Calculated properties

According to HSE06 ΔSCF on r2SCAN+rVV10 geometries, a surface O atom (bonded to H, and to Xe of the adsorbate; accepting an H bond from O, donating an H bond to O; 1.4 Å above the adsorbate-free surface's top heavy atom) beside reacted XeF2 (split into FHOXe (with OH from the slab, with no bond to the surface) and F (on Si)) on α-cristobalite SiO<sub>2</sub>(101) with 4.9 Q³ silanols/nm² (coverage 0.61 × 10¹⁴ cm⁻²) (remark: its lab check passed, but had no case like this; other products may be lower) has a core-level O 1s binding energy (from the vacuum level of the adsorbate-free surface, calibrated to one measured line) of 537.48 eV and a core-level O 1s binding-energy shift (relative to the substrate's own line) of -0.47 eV.